Calculated properties

Q: What does PBE give for TiHfCN (R3m) (+1.5% uniaxial strain along [0001])?
A: The volume is 11 Å³/atom.

Q: What does PBEsol give for TaO2Br (#123) (remark: doubtful)?
A: The hole mass (harmonic mean over directions) is 1.770 m_e.